First-principles data

| Crystal | Space group | System | Theory | Remark | E(α = 1 μm⁻¹) [eV] |
|---|---|---|---|---|---|
| KLiSiAs2 | I-4m2 | - | r²SCAN with independent particles and r²SCAN's gap, where absorption reaches 1 per μm | by direct transitions alone, 0.18 eV above the indirect gap | 0.81 |
| K₄CaZnSe₄ | #23 | - | r²SCAN with independent particles and HSE06's gap, where absorption reaches 1 per μm | by direct transitions alone, 0.17 eV above the indirect gap | 3.31 |
| KNaAu2H6 | I-4m2 | - | an independent-particle absorption spectrum (r²SCAN, shifted to HSE06's gap) | by direct transitions alone, 0.05 eV above the indirect gap | 1.73 |
| Hg2Sb4O5Br4 | P21/c | - | r²SCAN with independent particles and HSE06's gap, where absorption reaches 1 per μm | by direct transitions alone, 0.15 eV above the indirect gap | 3.49 |
| Sr₂ZrTiO₆ | #123 | - | r²SCAN with independent particles and HSE06's gap, where absorption reaches 1 per μm | by direct transitions alone, 0.63 eV above the indirect gap | 3.98 |
| Ba₂La₃P₃H₄ | #139 | - | r²SCAN with independent particles and G0W0's gap, where absorption reaches 1 per μm | - | 0.52 |
| RbNbO₂Cl₂ | #11 | gap: HSE06, wavelength: 589, thickness: 500 | r²SCAN+rVV10 with independent particles and HSE06's gap, where absorption reaches 1 per μm | by direct transitions alone, 0.16 eV above the indirect gap | 3.76 |
| As4Se5I2 | R-3m | - | r²SCAN+rVV10 with independent particles and HSE06's gap, where absorption reaches 1 per μm | by direct transitions alone, 0.44 eV above the indirect gap | 1.35 |
| BCN | #38 | gap: HSE06, wavelength: 589, thickness: 500 | r²SCAN with independent particles and HSE06's gap, where absorption reaches 1 per μm | - | 1.47 |
| Ba₂CaMoO₆ | #225 | - | r²SCAN with independent particles and HSE06's gap, where absorption reaches 1 per μm | 0.41 eV above the gap | 3.87 |
| SbSBr | Pnma | - | an independent-particle absorption spectrum (r²SCAN+rVV10, shifted to HSE06's gap) | by direct transitions alone, 0.24 eV above the indirect gap | 2.63 |
| LuYS₃ | #63 | - | r²SCAN with independent particles and HSE06's gap, where absorption reaches 1 per μm | by direct transitions alone, 1.10 eV above the indirect gap | 2.67 |
| Ba₂Mg₃GeSb₂ | #194 | gap: HSE06, wavelength: 589, thickness: 50 | r²SCAN with independent particles and HSE06's gap, where absorption reaches 1 per μm | by direct transitions alone, 0.42 eV above the indirect gap | 1.18 |
| MgBe₂As₂ | #164 | - | r²SCAN with independent particles and HSE06's gap, where absorption reaches 1 per μm | by direct transitions alone, 2.41 eV above the indirect gap | 3.37 |
| SrAlSiH | #164 | - | an independent-particle absorption spectrum (r²SCAN+D3, shifted to HSE06's gap) | by direct transitions alone, 0.14 eV above the indirect gap | 0.85 |
| Ga4SeS3 | P3m1 | - | r²SCAN+rVV10 with independent particles and HSE06's gap, where absorption reaches 1 per μm | - | 2.49 |